- the gas-phase dissociative electron attachment e⁻ + Cu(acac)(C2H4) → Cu(C2H4)⁻ (as loosely held pieces) + acac, acac: acetylacetonato: PBE0-D3(BJ)//ωB97X-D3(BJ) (remark: not checked against measurements) thermochemical threshold energy at 0 K 3.68 eV